Simulation summary

Within r2SCAN+U shifted to the HSE06 gap, Rb2ZnMnF6 in Fm-3m is found to have an onset of direct absorption at 10 per μm of 7.19 eV, a direct absorption at 589 nm of 0.00 per μm and an efficiency of an ideal solar cell 0.5 μm thick by direct absorption of 0.0 %.
Within r2SCAN shifted to the HSE06 gap, Cs2NaAsF6 in Fm-3m is found to have an onset of direct absorption at 10 per μm of 6.13 eV, a direct absorption at 589 nm of 0.00 per μm and an efficiency of an ideal solar cell 0.5 μm thick by direct absorption of 0.0 %.
Pb3RaCl8 in Pm-3m was studied in r2SCAN+rVV10 shifted to the HSE06 gap, where its onset of direct absorption at 10 per μm equals 5.11 eV, its direct absorption at 589 nm equals 0.00 per μm and its efficiency of an ideal solar cell 0.5 μm thick by direct absorption equals 0.0 %.
BiYbRa2O6 in Fm-3m was studied in r2SCAN shifted to the HSE06 gap, where its onset of direct absorption at 10 per μm equals 4.64 eV, its direct absorption at 589 nm equals 0.00 per μm and its efficiency of an ideal solar cell 0.5 μm thick by direct absorption equals 2.7 %.